Computed values

## alpha-quartz SiO2 (P3221), C on O's site next to Ga on Si's site, charge 0, spin 1/2, about C1 symmetry, nucleus: O with 1 C at 1.38 Å and 1 Si at 1.64 Å, 1.38 Å from the atom with the most spin
HSE06 results
principal ¹⁷O hyperfine value (smallest in size): 4.68 MHz
principal ¹⁷O hyperfine value (middle in size): 5.97 MHz
principal ¹⁷O hyperfine value (largest in size): -60.6 MHz
core-polarization part of the isotropic ¹⁷O hyperfine coupling: 17.1 MHz

## SiH2SiH2 adsorbed on Mo/Si-terminated tetragonal MoSi2(110)
rev-vdW-DF2 results
net Bader charge on the adsorbate: -0.34 e
work function change on adsorption (one adsorbate per 1.25 nm²): -0.05 eV
highest harmonic wavenumber of the adsorbate: 2092 cm-1